Calculated properties

| Crystal | Symmetry | Case | Theory | Remark | Result |
|---|---|---|---|---|---|
| spinel CdAl₂O₄ | No. 227 | V_Al×, 28 atoms per supercell | PBE | - | net spin moment of the cell 3 μB; largest spin moment on one atom 0.362 μB |
| KLiTa2O6 | R3 | neutral O vacancy (4-fold site), 30-atom cell | r2SCAN | doubtful: the moment doesn't fit the electron count, so bands are partly filled on this k-mesh | net spin moment of the cell 1.049 μB; largest spin moment on one atom 0.058 μB |
| ordered In₀.₅Ga₀.₅P₀.₅As₀.₅ | No. 156 | V_In× (next to 4 As), 32 atoms per supercell | PBE | doubtful: the moment doesn't fit the electron count, so bands are partly filled on this k-mesh | net spin moment of the cell 0.624 μB; largest spin moment on one atom 0.051 μB |
| 2H-WSe₂ | - | V_W×, 24 atoms per supercell | rev-vdW-DF2 | doubtful: the moment doesn't fit the electron count, so bands are partly filled on this k-mesh | net spin moment of the cell 0.748 μB; largest spin moment on one atom 0.098 μB |
| ordered Al₀.₇₅In₀.₂₅N | No. 215 | Fe_In, 1 out of 4 | mBJ | - | net spin moment of the cell 5 μB; largest spin moment on one atom 3.883 μB |
| In4Sb3As | P-43m | neutral As-on-In antisite, 32-atom cell | HSE06 | - | net spin moment of the cell 0.000 μB; largest spin moment on one atom 0.000 μB |
| calcite-type ScBO₃ | - | N_O, dopant: N, 16.7% | AM05 | - | net spin moment of the cell 1 μB; largest spin moment on one atom 0.527 μB |
| wurtzite ZnS | P63mc | neutral Li interstitial, 36-atom cell | PBE0 | - | net spin moment of the cell 0.999 μB; largest spin moment on one atom 0.018 μB |
| ordered Mg₀.₂₅Zn₀.₇₅O | No. 156 | N_O (site 1 of 4), 1 out of 16 | r2SCAN | doubtful | net spin moment of the cell 1 μB |
| ordered Ge₀.₂₅Si₀.₇₅O₂ | No. 10 | P_O (site 1 of 4), dopant: P, 6.25% | PBEsol | - | net spin moment of the cell 1 μB; largest spin moment on one atom 0.315 μB |
| HfZrO4 | Cmmm | neutral Hf vacancy, 24-atom cell | PBE | doubtful | net spin moment of the cell 4 μB |
| Ga2AlSb3 | I-4m2 | neutral Al vacancy, under -1% of biaxial strain in the (001) plane, 30-atom cell | PBEsol | doubtful | net spin moment of the cell 0.193 μB; largest spin moment on one atom 0.012 μB |
| SrSnO₃ (strontium tin oxide) | No. 74 | In_Sn, 1 out of 6 | PBEsol | doubtful | net spin moment of the cell 0.232 μB; largest spin moment on one atom 0.022 μB |
| BiTeI | No. 156 | I_Te×, 27 atoms per supercell | PBE+D3(BJ) | doubtful | net spin moment of the cell 0.036 μB; largest spin moment on one atom 0.003 μB |
| B₂PAs | No. 115 | Hᵢ×, 32 atoms per supercell | r2SCAN | - | net spin moment of the cell 0.999 μB; largest spin moment on one atom 0.259 μB |
| β-ZrNI | - | V_Zr×, 24 atoms per supercell | RPBE | doubtful: the moment doesn't fit the electron count, so bands are partly filled on this k-mesh | net spin moment of the cell 1.72 μB; largest spin moment on one atom 0.221 μB |
| GeSi2N4 | I-42d | C substituting for N, 1 in 16 | PBE | - | net spin moment of the cell 0.999 μB; largest spin moment on one atom 0.354 μB |
| Hf₃S₄Se₂ | No. 156 | V_Se× (site 1 of 2), 36 atoms per supercell | PBE+D3(BJ) | doubtful: the moment doesn't fit the electron count, so bands are partly filled on this k-mesh | net spin moment of the cell 1.698 μB; largest spin moment on one atom 0.203 μB |
| MoSSe | No. 187 | Sb_Mo (next to 6 S), 1 out of 8 | LDA | doubtful | net spin moment of the cell 0.187 μB; largest spin moment on one atom 0.033 μB |
| Mg₄Ta₂Se₉ (magnesium tantalum selenide) | No. 165 | V_Mg× (site 1 of 2), 30 atoms per supercell | WC | doubtful: the moment doesn't fit the electron count, so bands are partly filled on this k-mesh | net spin moment of the cell 0.580 μB; largest spin moment on one atom 0.031 μB |
| NiAs-type MnSe | P63/mmc | Ag substituting for Mn, 1 in 18 | PBE | doubtful: the moment doesn't fit the electron count, so bands are partly filled on this k-mesh | net spin moment of the cell 4.754 μB; largest spin moment on one atom 4.092 μB |
| ordered YTa₀.₅Nb₀.₅O₄ | No. 5 | Ca_Y (site 1 of 2), 1 out of 4 | PBEsol | doubtful: the moment doesn't fit the electron count, so bands are partly filled on this k-mesh | net spin moment of the cell 0.823 μB; largest spin moment on one atom 0.075 μB |
| Ge₃Si₄ | No. 160 | P_Si (site 3 of 8), dopant: P, 4.17% | PBE0 | doubtful | net spin moment of the cell 0.500 μB; largest spin moment on one atom 0.014 μB |
| beta-PbO | No. 57 | In_Pb, 1 out of 16 | rVV10 | - | net spin moment of the cell 1 μB; largest spin moment on one atom 0.089 μB |